Calculated properties

[r²SCAN] amorphous In-Zn oxide (In:Zn = 1:1), O atom (bonded to 2 In and 2 Zn; 3.95 Å from the defect) at interstitial H (charge -1; as H on metal; nearest metals Zn at 1.6 Å, In at 2.0 Å, In at 2.7 Å, Zn at 2.7 Å and Zn at 2.8 Å) (remark: such values missed their lab check; a learned potential made the glass; usually not the lowest form at this charge; includes a lasting rearrangement of the glass): C_Q(¹⁷O) = 2.49 MHz, EFG asymmetry parameter η = 0.74
[r²SCAN with semicore states] amorphous In-Ga-Zn oxide (In:Ga:Zn = 2:1:1), O atom (bonded to 4 In at 2.07 to 2.33 Å), defect-free, quenched sample 8 (remark: such values missed their lab check; a learned potential made the glass; the sign means little, as η is near 1): C_Q(¹⁷O) = -1.20 MHz
[r²SCAN] As impurity at the Σ5 (310)[001] symmetric tilt grain boundary in face-centered cubic Cu, substituting for Cu 2.7 Å from the boundary plane, one solute atom per 0.81 nm² (remark: this method missed its lab check): impurity segregation energy with respect to the substitutional position in bulk Cu (negative = attractive) = -0.16 eV
[RPBE] Si diffusing along the (10-12)[1-210] STGB of hcp Ru (remark: the same calculation in r2SCAN missed its lab check): total activation energy for diffusion along [1-210] = 3.19 eV, total activation energy for diffusion along [10-1-1] = 3.71 eV
[r²SCAN+rVV10//rev-vdW-DF2] MoO2(acac)2 adsorbed on Mo(110) precovered with 1.7 acac per nm², 1.75 nm² cell, acac: acetylacetonate (remark: the same calculation in rev-vdW-DF2 missed its lab check on clean surfaces; the search may have missed a lower arrangement of the layer): ΔE_ads (negative for stable adsorption) = -6.17 eV
[r²SCAN] ditantalum nitride (Ta₂N) (P-31m), platinum substituting for nitrogen, the lowest of the inequivalent sites: Bader charge on Pt = -2.02 e, Pt site moment, m(Pt) = 0 Bohr magnetons, defect relaxation volume = 22.0 Å3, shortest platinum-tantalum distance = 2.48 Å, shortest platinum-nitrogen distance = 3.16 Å
[CCSD(T)//ωB97X-D3(BJ)] gas-phase dissociative electron attachment e⁻ + AlMe2(CH2tBu) → AlMe2 + CH2tBu⁻ (remark: not checked against measurements): thermodynamic threshold energy at 0 K = 3.26 eV
[RPBE on r²SCAN+rVV10 geometries] a shorted capacitor of wurtzite Al0.67Sc0.33N (0001) between Ti-ended TiN(111) electrodes, 8 cation planes thick, ordered alloy with zigzag chains of the rarer cation, rock-salt TiN strained to fit the film, abrupt single-domain model, with Sc in place of all the outermost cations at its top interface, polarized away from the top interface (remark: the same calculation in HSE06 missed its lab check; the electrode is strained by up to 5.6%; carriers spilled into the film in r2SCAN+rVV10, so barriers and fields reflect a pinned band edge, not the interface): Schottky barrier for electrons ΦBn (P away from the contact) = -0.55 eV, n-type Schottky barrier with polarisation pointing towards the interface = 1.73 eV, Φp (P pointing away from the interface) = 3.76 eV, p-type Schottky barrier with polarisation pointing towards the interface = 1.48 eV